Computed values

Compound	Case	Functional	Remark	Result
hydroxylated α-quartz SiO2(0001) with 9.7 geminal silanols per nm²	etch step (*O)2Si(OH)2 + HF(g) → (*O)2SiF(OH) + H2O(g) (HF replacing OH), 1.44 nm² surface cell	transition-state theory on ωB97M-V//r2SCAN+rVV10	r2SCAN+rVV10 missed its lab check on barriers	log10 of the rate in s⁻¹ at which a free site reacts over the barrier with the gas at 1 Torr, 25 °C -9.0; log10 of the rate in s⁻¹ at which a free site reacts over the barrier with the gas at 1 Torr, 250 °C -4.2; log10 of the rate in s⁻¹ at which a free site reacts over the barrier with the gas at 1 Torr, 600 °C -1.7; log10(k/s⁻¹) from the adsorbed state at 25 °C -6.0; log10(k/s⁻¹) from the adsorbed state at 250 °C 1.9; log10(k/s⁻¹) from the adsorbed state at 600 °C 6.0
Al substitutionals on Ti sites at the (113) TB in C54 TiSi2	areal solute density 2.79 atoms/nm², lattice parameters ordered a < b < c	PBEsol + Landauer transport	the same calculation in r2SCAN missed its lab check on pure metals' clean boundaries; may not be converged	increase in resistance-area product over the clean boundary 0.4 fΩ m²; specific resistance 2.06 fΩ m²; average electron reflection coefficient 55.2 %; conductance per area from the Landauer formula 0.2686 ×10¹⁵ S/m²
bare Rh(111)	ordered monolayer of the thiol C4H10S (R-SH → RS* + ½ H2, R = butyl)	BEEF-vdW on rev-vdW-DF2 geometries	this kind of calculation missed its lab check	grafting density giving the lowest per-molecule energy (of 4.02, 4.6 and 5.36) 4.02 molecules/nm²
amorphous In-Ga-Zn oxide (In:Ga:Zn = 4:1:1)	O atom (bonded to 2 In, 1 Ga and 1 Zn at 1.83 to 2.27 Å), defect-free, quenched sample 1	HSE06 on r2SCAN geometries	such values missed their lab check; a learned potential made the glass; the sign means little, as η is near 1	¹⁷O quadrupole coupling constant (C_Q) -3.01 MHz
GaN in the flat-layer P6_3/mmc-type hexagonal structure (planarity imposed), 16.7% of cation sites occupied by Lu	pinned to the wurtzite polymorph's (0001) surface mesh, biaxial in-plane strain of +1%, cation disorder from a single Ga40Lu8N48 SQS	PBEsol	not checked against measurements	cell length a 3.301 Å; lattice parameter c 4.939 Å
amorphous Ga-Zn-O with Ga:Zn = 1:1	O atom (bonded to 2 Ga and 1 Zn; 3.30 Å from the defect) at an O vacancy (charge +2; the missing O was bonded to 1 Ga and 3 Zn; nearest metals Ga at 2.5 Å, Zn at 2.6 Å, Zn at 2.7 Å, Zn at 2.8 Å and Ga at 3.6 Å)	HSE06 on r2SCAN geometries	such values missed their lab check; a learned potential made the glass; includes a lasting rearrangement of the glass; the sign means little, as η is near 1	¹⁷O quadrupole coupling constant (C_Q) -4.75 MHz
single gas-phase pair of neutral Ca and Co atoms	lowest-lying state found, unrestricted orbitals	scalar-relativistic LDA	unlike r2SCAN's	number of spin-up minus spin-down electrons with the atoms 0.4 Å apart 1
As substituted for Si at the (211) twin boundary of C11b-type WSi2	Si-site substitution, d = 1.2 Å from the GB plane, GB area per solute 0.85 nm²	r2SCAN	not checked against measurements	solute segregation energy, referenced to a substitutional site in bulk WSi2 (negative values favour segregation) -0.55 eV
the reaction CH3C(CH)O* → CH3C(C)O* + H* on Al-terminated RuAl(100)	-	harmonic transition-state theory on RPBE//rev-vdW-DF2	a much lower path may exist	base-10 logarithm of the forward reaction rate constant in s⁻¹ at 200 °C -5.2; base-10 logarithm of the forward reaction rate constant in s⁻¹ at 300 °C -2.1; base-10 logarithm of the forward reaction rate constant in s⁻¹ at 400 °C 0.1; log10 kb (s⁻¹ per site, unit coverages) at 300 °C 1.3
one additional F atom incorporated in an amorphous Ti35Si22N43 matrix	averaged over cells, 50% occupancy of the most stable site in equilibrium with ideal F2 gas	r2SCAN	not checked against measurements; the glass itself settled at a site, which makes this unsure; a learned potential made the glass	log₁₀ P (gas pressure P in bar) at 25 °C -139.8; log₁₀ P (gas pressure P in bar) at 100 °C -110.1; log₁₀ P (gas pressure P in bar) at 400 °C -57.4
amorphous In-Zn-O with In:Zn = 2:1	In atom (bonded to 6 O; 3.84 Å from the defect) at interstitial H (charge +1; as a hydroxyl; nearest metals Zn at 2.3 Å, In at 2.6 Å, In at 2.6 Å, Zn at 2.6 Å and In at 2.9 Å)	r2SCAN	such values missed their lab check, which had only other elements; a learned potential made the glass	quadrupole coupling constant C_Q of ¹¹⁵In 127 MHz; asymmetry parameter of the nuclear quadrupole interaction 0.75
O vacancy near the SiO2/4H-SiC interface on the polar basal-plane faces	d = 0.9 Å into a-SiO2 from interface 1, 4H-SiC(0001) Si face / a-SiO2, 2 Si nearest neighbors	HSE06	one site in one model; this method missed its lab check	U_eff (q = +1) -1.19 eV
gas-phase reaction Ga(OEt)3 + H2O → Ga(OH)(OEt)2 + EtOH	-	ωB97M(2)//PBE0-D3(BJ)	not checked against measurements; the saddle lies below the separated products; the reactants first form a complex; the barrier from the reactants' complex may be much higher	enthalpy of activation at 298 K (one step, relative to separated reactants) -33.0 kJ mol⁻¹
S_Hf defect in a free-standing 1T-HfS2 monolayer	-	rev-vdW-DF2	one charge is never the lowest in HSE06 (negative U); such values missed their lab check	E(0/1-) - E_VBM 1.33 eV; E_CBM - E(0/1-) -0.10 eV; (0/-1) transition level referenced to vacuum -5.19 eV; E(1-/2-) - E_VBM 1.33 eV; E_CBM - E(1-/2-) -0.10 eV; (-1/-2) transition level referenced to vacuum -5.19 eV
clean Ru(0001)	ordered monolayer of the carboxylic acid C7H6O2 (R-COOH → RCOO* + ½ H2, R = phenyl), 1-molecule cell, 3.17 molecules/nm²	rev-vdW-DF2	-	average number of bonds anchoring the adsorbate to the surface 2 per molecule; mean molecule–substrate oxygen–ruthenium bond distance 2.09 Å
Mo(OH)Cl4* + H* → MoCl4* + H2O* on Mo(321)	-	optB88-vdW//rev-vdW-DF2	this method puts whole depositions too far uphill	reaction energy for separately adsorbed reactants and products 0.86 eV